DFT results

## FeGeRh [P6̄2m, No. 189]
r²SCAN results
D(E) averaged from about 0.4 eV below to about 0.4 eV above EF: 0.624 states/eV per atom
spin polarization near EF: -68.15 %
largest local magnetic moment (spin contribution): 2.997 μ_B

## Bi₂P₂STe₂ [P2/m, No. 10]
PBE results
D(E) averaged from about 0.4 eV below to about 0.4 eV above EF: 0.383 states/eV per atom

## As₂Cu₄Sr [R3̄m, No. 166], Si on the As site, 25% Si doping
r²SCAN results
D(E) averaged from about 0.4 eV below to about 0.4 eV above EF: 0.241 states/eV per atom

## Pt3Zn3Al2 [Pm]
r²SCAN results
D(E) averaged from about 0.4 eV below to about 0.4 eV above EF: 0.275 states/eV per atom

## CuAl4 [Immm], neutral Al vacancy (next to 8 Al and 4 Cu), 35-atom cell
PBEsol results
D(E) averaged from about 0.4 eV below to about 0.4 eV above EF: 0.389 states/eV per atom

## Al₂C₃NbTi₄ [R3m, No. 160]
PBE results
D(E) averaged from about 0.4 eV below to about 0.4 eV above EF: 0.346 states/eV per atom

## CuO₂Sn [P4mm, No. 99], neutral Sn-on-Cu antisite defect, 32 atoms per supercell
optB88-vdW results
D(E) averaged from about 0.4 eV below to about 0.4 eV above EF: 0.348 states/eV per atom

## CaTaFe4 [F-43m]
LDA results
D(E) averaged from about 0.4 eV below to about 0.4 eV above EF: 0.991 states/eV per atom
spin polarization near EF: -7.19 %
largest local magnetic moment (spin contribution): 1.488 μ_B